Computed values

Formula & Space group & System & Method & Calculated band gap [eV] \\
\hline
BaAu2Sn2 & I4/mmm & - & HSE12s & 0.00 \\
AlZnV$_{4}$C$_{2}$ & P$\bar{6}$m2 & keeping the V$_{4}$AuAlC$_{2}$ lattice & r²SCAN & 0.00 \\